First-principles data

WC run on W2PtPd3, (110) film, about 9 Å thick (on the ordered crystal's own axes), with Ag for the outermost Pd finished: density of states within about 0.2 eV of the Fermi energy = 0.601 states/eV per atom
GAM run on Ga3Ni2Ca2(0 0 1) slab (#12), 12.3 Å film finished: density of states within about 0.2 eV of the Fermi energy = 0.643 states/eV per atom
r²SCAN run on SnAgNi2, film with its surfaces parallel to the (100) planes, about 9 Å thick ({0001} on the underlying hexagonal axes), with Sb for the outermost Sn finished: density of states within about 0.2 eV of the Fermi energy = 0.636 states/eV per atom
optPBE-vdW run on Mg3Pt2PdGa3 (P-62m) finished: density of states within about 0.2 eV of the Fermi energy = 0.376 states/eV per atom
r²SCAN run on Rh3Ga2Al2 (R-3m), (0001) surface, 6.7 Å film finished: density of states within about 0.2 eV of the Fermi energy = 0.484 states/eV per atom
GGA-PBEsol run on Y4Rh2Au, (10-11) film, about 12 Å thick (on the ordered crystal's own axes), with Er for the outermost Y finished: density of states within about 0.2 eV of the Fermi energy = 1.413 states/eV per atom, spin polarization P close to the Fermi level = -46.32 %, largest atomic spin magnetic moment = 2.409 μ_B
BEEF-vdW run on MoBaF6 (#148) finished: density of states within about 0.2 eV of the Fermi energy = 0.944 states/eV per atom, spin polarization P close to the Fermi level = 100 %, largest atomic spin magnetic moment = 1.720 μ_B
HSEsol run on InAg5Sr(1 0 0) slab (#119), 3.6 Å film (remark: doubtful) finished: density of states within about 0.2 eV of the Fermi energy = 0.367 states/eV per atom
r²SCAN+SOC run on BiInSc4N2(11-20) slab (#187), 8.2 Å film finished: density of states within about 0.2 eV of the Fermi energy = 0.621 states/eV per atom
GGA-PBEsol run on PdAu4In (C2/m) finished: density of states within about 0.2 eV of the Fermi energy = 0.302 states/eV per atom, G_Hill = 31.19 GPa, polycrystalline Young's modulus (Hill) = 87.85 GPa, polycrystalline Poisson's ratio ν (Hill average) = 0.408, longitudinal sound velocity vl (polycrystalline) = 3.505 km/s, polycrystalline shear wave velocity = 1.381 km/s
BEEF-vdW run on In4GeS3(1 0 0) slab (#139), 8.4 Å film finished: density of states within about 0.2 eV of the Fermi energy = 0.259 states/eV per atom
r²SCAN+SOC run on Sn2In3Ag2(1 1 0) slab (#12), 8.4 Å film (remark: doubtful) finished: density of states within about 0.2 eV of the Fermi energy = 0.358 states/eV per atom
HSE12s run on PdCoLaSb2(1 1 0) slab (#129), 4.5 Å film finished: density of states within about 0.2 eV of the Fermi energy = 0.556 states/eV per atom
rev-vdW-DF2 run on NbW3Mo2 (P4/mmm) finished: density of states within about 0.2 eV of the Fermi energy = 0.484 states/eV per atom
HISS run on Co2La3Ge4(0 1 0) slab (#12), 6.2 Å film finished: density of states within about 0.2 eV of the Fermi energy = 0.456 states/eV per atom
HSE12s+SOC run on RhNb(1 0 1) slab (#123), 9.1 Å film finished: density of states within about 0.2 eV of the Fermi energy = 0.695 states/eV per atom